DFT results

Q: What does HSE06-D3(BJ)//r2SCAN+rVV10 give for the reaction O-[C3H9Si]* + HfCp2Me2 → O-Hf(C5H5)2Me* + [C3H9Si]Me (HfCp2Me2 = bis(cyclopentadienyl)dimethylhafnium) at a full inhibitor layer of (dimethylamino)trimethylsilane (bound by SiMe3(NMe2) + H* → SiC3H9* + C2H7N; 2.5 per nm²), less one molecule per cell, on amorphous HfO2 with 6.7 OH per nm² (1.19 nm² cell) (remark: not checked against measurements; one patch of a glass that a learned potential made)?
A: The adsorbed-product state energy with respect to the isolated reactants is -0.06 eV and the overall reaction energy, separated reactants to separated products is -1.04 eV.

Q: What does r2SCAN ΔSCF on HSE06 geometries give for a Si atom (bonded to 4 Si at 2.35 to 2.36 Å; 8.6 Å into the Si from the interface) in a stack of model 2 of the SiO2/Si(111) interface (remark: atoms' shifts narrowly missed their lab check; one small model of the interface; the frozen core made Si's shifts 12% too large in test molecules)?
A: The ΔBE(Si 2p) vs. the mean in the Si interior is 0.00 eV.

Q: What does transition-state theory on HSE06-D3(BJ)//r2SCAN+rVV10 give for H2 adsorbed on a full inhibitor layer of benzenethiol (bound by PhSH + NH2* → C6H5S* + NH3; 3.4 per nm²) on a-Si3N4 with an areal density of 4.3 per nm² for NH2 and 4.3 per nm² for NH (1.16 nm² periodic slab, gas held at 10 Pa) (remark: r2SCAN+rVV10 missed its lab check on layers' densities and losses; one patch of a glass that a learned potential made; the slab has a lower form)?
A: The log10 of the equilibrium fractional coverage by the intact molecule at 250 °C, ignoring reactions is -7.6.

Task: estimate the DFT (r2SCAN) result for the antipolar Pbca polymorph of ZrO2 co-substituted with yttrium (6.25% of metal sites) and silicon (3.12% of metal sites) and compensated by oxygen vacancies (1.56% of oxygen sites) (relaxed lattice parameters and positions (zero stress), one Zr29Y2SiO63 SQS, no configurational averaging) (remark: not checked against measurements).
Answer: energy relative to the polar o-phase (Pca2_1) 1.8 meV per formula unit

Q: What does scalar-relativistic r2SCAN give for an isolated pair of neutral Te and Ta atoms (lowest electronic state found, positive if the Ta end is positive)?
A: The electric dipole moment at an internuclear distance of 1.5 Å is 0.05 D, the electric dipole moment at an internuclear distance of 1.6 Å is 0.99 D, the electric dipole moment at an internuclear distance of 1.8 Å is 2.00 D, the electric dipole moment at an internuclear distance of 2 Å is 2.43 D and the electric dipole moment at an internuclear distance of 2.2 Å is 2.86 D.

Q: What does DFT (r2SCAN) give for slip along [0001] on the (11-20) plane of B2Zr (space group P6/mmm) (d = 1.58 Å between the atomic planes on either side of the cut) (remark: not checked against measurements)?
A: The unstable stacking energy, atoms relaxed laterally as well as along the fault normal is 3279 mJ/m² and the u_max/u_slip on the γ-line, relaxed both normal to the plane and sideways is 0.39.

Q: What does CCSD(T)//ωB97X-D3(BJ) give for the gas-phase dissociative ionization e⁻ + SiH2Me2 → SiH2Me⁺ + CH3 + 2 e⁻ (remark: not checked against measurements)?
A: The Eth (thermochemical, 0 K) is 11.17 eV.

Q: What does ωB97M-V/SMD//B3LYP-D4 give for the second transition state in the aqueous cleavage of the Al-O bond of [Al(OH)3-OSi(OH)3]⁻ (a cluster model of a silicate of Al) by F⁻ (3 further explicit waters, etchant at 1 mol/L, a path on which the metal first binds the new group; at this point: Al-O breaks) (remark: continuum solvation is poor at so high a charge)?
A: The WBI of the Al–O bond to the leaving group is 0.12, the IAO charge on the central Al atom is 1.50 e and the q_IAO(leaving O) is -1.04 e.

Task: estimate the hybrid DFT (HSE06) result for Ge on Si's site next to interstitial Co in diamond cubic Si (space group Fd-3m) (charge +1, spin 1, about C2v symmetry, nucleus: Si with 3 Si at 2.35 Å and 1 Ge at 2.39 Å, 4.58 Å from the atom with the most spin, mean of 2 alike).
Answer: spin density integrated over the atom's Voronoi cell 0.006 electrons, integrated s spin density inside the atomic PAW sphere 0.001 electrons and spin-up minus spin-down p occupation in the atom's PAW sphere 0.003 electrons

Task: estimate the rev-vdW-DF2 on r2SCAN+rVV10 geometries result for the reaction Ti-O + H2O → Ti-OH + H-O of one molecule with one Ti-O bond in TiSi2O6 with an amorphous structure (attack at Ti with 5 O nearest neighbors, breaking a typical 1.8 Å bond to O, which has 1 Si and 1 Ti as neighbors and a bond angle of 123°) (remark: not checked against measurements; a learned potential made the glass; other bonds change too; the search is unsure in glasses with a metal).
Answer: energy of the pre-reaction complex relative to the gas-phase molecule and the bare glass -0.57 eV

Q: What does r2SCAN+rVV10//rev-vdW-DF2 give for the MoSi2(10-11) surface reaction CH3CH2CH2CH3* → CH3CH2CH2CH2* + H* (hexagonal crystal structure, Si-terminated slab) (remark: the same calculation in rev-vdW-DF2 missed its lab check)?
A: The reaction barrier measured from the adsorbed reactant is 1.47 eV and the ETS − E(gas-phase reactant) is 1.08 eV.

Task: estimate the DFT (PBEsol) result for a perovskite SrHfO3 supercell of 8 formula units with 1 Hf replaced by Al and another 1 by Ta (lowest arrangement found, stress-free, space group P-1, pseudocubic axes a ≤ b ≤ c, single domain at 0 K and fixed strain) (remark: the same calculation in r2SCAN+rVV10 missed its lab check).
Answer: orientationally averaged static dielectric constant 38.6, static relative permittivity along the a axis 36.3, static dielectric tensor component εbb 39.0 and static relative permittivity along the c axis 40.6

Task: estimate the rev-vdW-DF2 on r2SCAN+rVV10 geometries result for the reaction Al-O + HF → Al-F + H-O of one molecule with one Al-O bond in Al2SiO5 with an amorphous structure (attack at the Al of one AlO4 unit, 1.75 Å bond taken as typical, leaving O shared by 3 Al at 93° and 146° to this bond) (remark: barely checked against measurements; a learned potential made the glass; other bonds change too; probably about 0.2 eV too low, to judge by coupled cluster on molecules; the search is unsure in glasses with a metal; a higher saddle may lie on the way).
Answer: ETS (vs. free gas + empty glass) 0.83 eV and Ea (from the molecule's lowest state next to the bond) 1.30 eV

Task: estimate the DD-RSH-CAM result for a Si dopant on a B site in h-BN (remark: this method missed its lab check on levels).
Answer: zero-phonon energy for hole capture at a centre of charge 0 4.35 eV, Franck–Condon shift for hole capture at charge 0 1.92 eV, mean phonon energy ħω for hole capture at q = 0 65 meV, Huang–Rhys factor (lower bound) for hole capture in the 0 charge state 29.4, ΔEb (classical, nonradiative hole capture, q = 0) 0.77 eV and luminescence band maximum for radiative capture of a hole by the defect with charge 0 2.43 eV

Q: What does binary-encounter-Bethe (BEB) theory on Hartree-Fock orbitals with an ωB97M-V threshold give for gaseous CoCl(CO)3 (name: tricarbonylchlorocobalt) (remark: not checked against measurements; Hartree-Fock's electronic state may differ from DFT's; a ground state's spin is unsure)?
A: The maximum total ionisation cross section by electron impact is 12.8 Å² and the electron impact energy at maximum σ_ion is 95 eV.

Task: estimate the r2SCAN+rVV10 result for fluorinated wurtzite-phase ZnO(0001) precovered with 5.6 F atoms/nm² in bridging positions, where 3.7 O atoms/nm² have each been exchanged for 2 more F atoms (1.08 nm² slab cell) (remark: from a provisional projection; the polar slab has an unscreened field).
Answer: ⟨ICOHP⟩ of F–Zn bonds for an added F atom bound to 4 Zn with at least one of them over 0.6 Å higher than itself -0.88 eV and average F-Zn bond order (ICOBI) for added F bonded to 4 Zn (at least one of them more than 0.6 Å above the F) 0.09

Q: What does r2SCAN+rVV10 give for the reaction Mo(C6H6)2 → C12H11Mo* + H* (by C-H scission) on bare W(110) (1.13 nm² cell) (remark: crowded by its periodic images)?
A: The dTS(C–H) of the bond cleaved in the reaction is 1.58 Å, the lower bound on the saddle-point imaginary frequency is 973 cm^-1 and the ZPE correction to the transition-state energy, relative to the separated reactants is -0.41 eV.

Task: estimate the PBEsol ΔSCF on r2SCAN+rVV10 geometries result for a surface Co atom (bonded to 7 Si, and to Si of the adsorbate; 0.5 Å below the adsorbate-free surface's top heavy atom) beside reacted SiH3Cl (split into SiH3 (on Co and Si) and Cl (on Co and Si)) on CoSi2(111) without adsorbates, its outer trilayer consisting of one Co plane between two Si planes (surface concentration Γ = 0.91 nm⁻²) (remark: its lab check passed, but had no case like this; its calibration, in a metal, may not carry over; other products may be lower).
Answer: Co 2p3/2 core-electron binding energy (CEBE) from EF on a scale anchored to one measured line 778.86 eV

Q: What does PBE0-D3(BJ)/SMD//B3LYP-D4 give for the aqueous reaction HCl + Ge(OH)2(OGeH3)2 → GeH3(OH) + GeCl(OH)2(OGeH3) (undissociated molecules at 1 mol/L in pure water, no explicit solvent) (remark: checked against only a few measurements)?
A: The reaction free energy at 25 °C is -36.1 kJ mol⁻¹.

Q: What does r2SCAN+rVV10 give for the short-circuited Pt/PbTiO3/Pt heterostructure (tetragonal P4mm film, all layers (001)-oriented) (16 cation planes thick, ending in TiO2 below and PbO above, fcc Pt strained to fit the film, abrupt single-domain model, polarized toward the top interface, at the interface that the polarization points away from) (remark: not checked against measurements)?
A: The distance between the film's outermost cation plane and the first electrode plane is 2.36 Å, the intralayer buckling of the electrode's 1st layer is 0.01 Å, the σ_Bader (electrode half next to the interface) is 1.63 e/nm², the average atoms-in-molecules (AIM) charge q(O) of the film's outermost oxygen is -1.09 e and the maximum height of the film's O atoms above its outermost cation plane is 0.30 Å.

Task: estimate the optB88-vdW//r2SCAN+rVV10 result for the reaction FC6H4NH2 → C6H5FN* + H* (by N-H scission) on Cu (111), bare (in-plane cell area 0.88 nm²) (remark: r2SCAN+rVV10 missed its lab check on barriers).
Answer: reaction barrier from the adsorbed state 1.72 eV and TS energy relative to separated reactants 0.73 eV

Q: What does r2SCAN+rVV10 give for a ferroelectric o-phase (Pca21) Hf0.5Zr0.5O2 (001) layer between two grounded Mo (110) contacts (8 cation planes thick, ordered alloy, bcc Mo strained to fit the film, abrupt single-domain model, polarization counted from cubic fluorite, with 1/2 H added for each outermost cation at its top interface, polarized toward the top interface, planes counted from the interface that the polarization points away from) (remark: not checked against measurements)?
A: The average cation charge from Bader analysis in cation layer 1 is 2.45 e, the average cation charge from Bader analysis in cation layer 2 is 2.67 e, the average cation charge from Bader analysis in cation layer 3 is 2.67 e, the average cation charge from Bader analysis in cation layer 4 is 2.67 e, the average cation charge from Bader analysis in cation layer 5 is 2.67 e and the average cation charge from Bader analysis in cation layer 6 is 2.67 e.

Q: What does ωB97M(2)//PBE0-D3(BJ) give for the gas-phase reaction Rh2Cl2(CO)4 → Rh2Cl2(CO)3 + CO (remark: not checked against measurements)?
A: The ΔH_rxn at 298 K is 213.7 kJ mol⁻¹.

Q: What does transition-state theory on rev-vdW-DF2//r2SCAN+rVV10 (no better than guessing on published processes) give for the initial uptake of bis(2,4-dimethylpentadienyl)ruthenium after the inhibitor bis(dimethylamino)dimethylsilane (100 Pa; a layer with a one-molecule gap in each cell wherever it stays) on clean Ru(0001) vs. a-Si3N4 bearing 4.3 NH2/nm² and 4.3 NH/nm² (precursor partial pressure 10 Pa) (remark: this method missed its lab check on sticking probabilities; first steps on ideal surfaces, not a film's selectivity; one patch of a glass that a learned potential made; the slab has a lower form; this approach missed its lab check on selectivity; uptake on Ru(0001) may be too high)?
A: The decadic logarithm of the uptake rate ratio r(Ru(0001))/r(Si3N4) at 150 °C is 13.0, the decadic logarithm of the uptake rate ratio r(Ru(0001))/r(Si3N4) at 250 °C is 10.2 and the decadic logarithm of the uptake rate ratio r(Ru(0001))/r(Si3N4) at 350 °C is 8.7.

Q: What does HISS give for O_i in a-In-Ga-O (In:Ga = 3:1) (where at net charge 0 the defect is a peroxide dumbbell, its two O ends bound to In at 2.09/2.23 Å and 2.20/2.22 Å respectively) (remark: a learned potential made the glass; not checked against measurements, and a related check on crystals missed; a single hole may be bound too weakly; one site in one model)?
A: The effective correlation energy U is -0.84 eV.

Q: What does PBEsol + Boltzmann transport with a constant relaxation time give for C14 Laves phase KPb2 (cell and coordinates from the r²SCAN meta-GGA) (remark: the same calculation in r2SCAN missed its lab check on Hall coefficients for a constant mean free path)?
A: The ordinary RH at 295 K (H ∥ a, low-field limit, negative if electron-like) is -3.74 ×10⁻¹⁰ m³/C, the low-field ordinary Hall coefficient RH at 295 K for B ∥ c is 0.976 ×10⁻¹⁰ m³/C and the directionally averaged low-field Hall coefficient R0 at T = 295 K is -2.17 ×10⁻¹⁰ m³/C.

Task: estimate the ωB97X-D3(BJ) result for gaseous TaF3Cl2⁺ (doublet, cation of: dichlorotrifluorotantalum).
Answer: charge on the Ta atom from Hirshfeld population analysis (HPA) 1.05 e, least positive Hirshfeld partial charge among the fluorine atoms -0.13 e, maximum Hirshfeld partial charge among the F atoms -0.11 e, least positive Hirshfeld partial charge among the chlorine atoms 0.14 e, maximum Hirshfeld partial charge among the Cl atoms 0.15 e and Hirshfeld spin population on the Ta atom 0.00

Q: What does DFT (r2SCAN) give for a complex of an interstitial F atom and an interstitial H atom in GaInO4Zn (space group P2/m) (Ga/Zn row ordering, q = 0)?
A: The q_Bader(Ga) for one atom 4.7 Å from the defect center is 1.91 e, the q_Bader(O) for one atom 5.1 Å from the defect center is -1.31 e and the q_Bader(O) for one atom 5.3 Å from the defect center is -1.31 e.

Q: What does HSE06 on r2SCAN+rVV10 geometries give for ZnO (wurtzite), Mg content 66.7% of cation sites (relaxed lattice parameters and positions (zero stress), one Mg32Zn16O48 SQS, no configurational averaging) (remark: this method missed its lab check)?
A: The calculated energy gap (counting any defect levels) is 4.13 eV.

Q: What does DLPNO-CCSD(T)/CBS//B3LYP-D4 plus ωB97M-V/SMD solvation give for the process H2O + SiCl3(OH) → HCl + SiCl2(OH)2 in the aqueous phase (1 mol dm⁻³ in pure water, undissociated forms, no explicit solvent) (remark: checked against only a few measurements)?
A: The reaction free energy at 25 °C is -22.0 kJ mol⁻¹.

Q: What does r2SCAN+rVV10 give for a substrate-free Hf0.5Zr0.5O2 film 6 cation layers thick, cut parallel to the (010) plane of the monoclinic P21/c crystal (cations ordered in alternating Hf and Zr planes, 2 HF per surface, in-plane cell area 27 Å²) (remark: not checked against measurements)?
A: The average bond length d_avg of F at the surface (cation coordination number 1) is 1.98 Å, the average Bader charge of surface F bonded to 1 cation is -0.74 e, the average metal–fluorine bond distance for surface F bonded to 2 cations is 2.12 Å, the average Bader charge of 2-fold coordinated surface F is -0.76 e, the average metal–oxygen bond distance for surface O bonded to 3 cations is 2.10 Å and the average Bader charge of 3-fold coordinated surface O is -1.30 e.

Task: estimate the LDA on r2SCAN+rVV10 geometries result for La in place of Hf at the head-to-tail 90° domain wall on (011) in polar orthorhombic (Pca21) HfO2 (a twin that exchanges b and c, by the operation (a,c,b), charge -1, defect at (0.5, 0.5, 0) of the non-polar parent's cell, one defect per 74 Å² of wall, wall moving with oxygen staying in its cation tetrahedron) (remark: not checked against measurements).
Answer: domain-wall motion barrier without the defect, for the same wall area 0.088 eV